DFT results

| compound | case | functional | remark | standard deviation of per-atom As 3d shifts in the initial-state approximation [eV] |
|---|---|---|---|---|
| HfO$_{2}$ on indium-terminated (001) InAs | mean line of the regular As atoms inside the InAs in a stack | PBEsol on HSE06 geometries | one small model of the interface | 0.04 |